## InAgSe₂O₈ [C2/m], neutral Se self-interstitial, 36-atom cell
HSE06 results
largest displacement of a host atom: 1.266 Å